Computed values

a Ge dangling bond (backed by three Ge) near the interface of GeO2 on Ge(111), 1.0 Å into the Ge from interface 1; HISS (remark: one site in one model; one charge is only metastable; the same calculation in HSE06 failed its lab check on Si and SiC); thermodynamic transition level ε(+1/0) relative to the Ge valence band maximum: -0.15 eV